1. O4SnZn2 (Pbam), (001) in-plane biaxial strain of +1%: DFT (PBEsol) energy relative to the unstrained structure 1.806 meV per atom, mean in-plane stress (negative in compression) 2.414 GPa
2. TaTi (Pmm2): DFT (r2SCAN) calculated bandgap energy 0.00 eV
3. Sb2Te3, isolated sheet: DFT (PBE) calculated bandgap energy 0.74 eV
4. InNbS2Se2 (P3m1): PBE+D3(BJ) ρ_calc 5.624 g/cm³, nearest-neighbor distance averaged over all atoms 2.578 angstrom, lattice parameter a 3.485 angstrom, cell length c 12.06 angstrom, mean bond length between the In site and its 6 nearest neighbours 2.673 angstrom
5. AlC2V (P3m1), (0001) in-plane biaxial strain of +2%: PET-OMAD-S (machine-learned potential) energy relative to the unstrained structure 11.56 meV per atom, mean in-plane stress (negative in compression) 8.547 GPa
6. GeO8Pb2Si (I-4): DFT (r2SCAN) effective mass of electrons 0.13 m0
7. BiCdSbTe4, isolated sheet, lattice fixed to that of MnBiSbTe4: hybrid DFT (HSE06) calculated lowest direct bandgap 1.284 eV
8. BGe2Ta (R3m): DFT (PBEsol) volume 15.0 Å3/atom
9. Mn2PtNi9 (P4/mmm): PET-OMat-S (machine-learned potential) lowest q = 0 optical phonon frequency ν_opt (minus sign if imaginary) 91.77 cm^-1
10. Hf5S3Se7 (Cm): PBE+D3(BJ) enthalpy of formation -1.44 eV atom⁻¹
11. ScVNb2O8 (C222): MS2 N(E) within ~0.4 eV of EF 0.196 states/eV per atom, electron spin polarization in an energy window around EF 85.26 %, maximum spin magnetic moment on a single atom 1.734 Bohr magnetons
12. CoFeO8Sb2 (Imm2): DFT (r2SCAN) magnetic moment per atom 0.08 μB/atom
13. Sn3Se5S, sheet, +1% biaxial strain in its plane: DFT (PBEsol) energy relative to the unstrained structure 1.630 meV per atom, average in-plane stress σ2D (+ tensile, − compressive) 0.784 N/m
14. CrO12W3 (Cm), external pressure of 5 GPa: DFT (r2SCAN) volume 13.3 Å3/atom
15. NbS4W (Cm): rev-vdW-DF2 mean bond length between the S site and its 3 nearest neighbours 2.443 angstrom
16. NW (I4/mmm): r2SCAN+rVV10 calculated bandgap energy 0.00 eV